beta-gallium sesquioxide in C2/m, Li_Ga-S_O, charge +2, at a 6-fold site of Ga and a 4-fold site of O, C1 but nearly Cs symmetry, local vibrational mode: the 2nd highest of 2, an asymmetric O-S-O stretch by r2SCAN meta-GGA → share of the mode's kinetic energy (on the defect's S) 0.31, share of the mode's kinetic energy (on an O 1.59 Å from the defect's S, the higher in share of 2 such) 0.30, share of the mode's kinetic energy (on an O 1.59 Å from the defect's S, the lower in share of 2 such) 0.25
zinc-blende Si0.5Ge0.5, Sb_Si-O_i, an ordered alloy, charge -1, Cs symmetry, local vibrational mode: the highest of 8, an asymmetric Si-O-Si stretch by r2SCAN meta-GGA → share of the mode's kinetic energy (on the defect's O) 0.82, share of the mode's kinetic energy (on a Si 1.75 Å from the defect's O, the higher in share of 2 such) 0.09, share of the mode's kinetic energy (on a Si 1.75 Å from the defect's O, the lower in share of 2 such) 0.08, angle of the motion from a ⟨110⟩ direction (for the defect's O) 0 degrees
cubic gallium monophosphide, Si_Ga-Vac_Ga, charge 0, Cs symmetry, local vibrational mode: the 3rd highest of 4 by r2SCAN meta-GGA (remark: the ground state's spin is unsure) → share of the mode's kinetic energy (on the defect's Si) 0.52, share of the mode's kinetic energy (on a P 2.30 Å from the defect's Si, the highest in share of 3 such) 0.21, share of the mode's kinetic energy (on a P 2.30 Å from the defect's Si, the 2nd highest in share of 3 such) 0.11, share of the mode's kinetic energy (on a P 2.30 Å from the defect's Si, the 3rd highest in share of 3 such) 0.10, angle of the motion from a ⟨100⟩ direction (for the defect's Si) 20 degrees
4H-carborundum, C_Si-Ga_Si, 4H polytype, charge 0, Cs symmetry, local vibrational mode: the 3rd highest of 3, mostly of atoms other than the defect's C, in a phonon gap by r2SCAN meta-GGA → share of the mode's kinetic energy (on a C 1.69 Å from the defect's C) 0.41, share of the mode's kinetic energy (on a C 1.68 Å from the defect's C, the higher in share of 2 such) 0.13, share of the mode's kinetic energy (on a C 1.61 Å from the defect's C) 0.06, share of the mode's kinetic energy (on a C 1.68 Å from the defect's C, the lower in share of 2 such) 0.06, share of the mode's kinetic energy (on the defect's C) 0.05